Computed values

SevenNet-l3i5 (machine-learned potential) run on Al3 B2 Ga1 N6 (space group No. 8), neutral vacant B site (site 2 of 2), 36-atom cell, from the pure elements finished: formation energy = 5.65 eV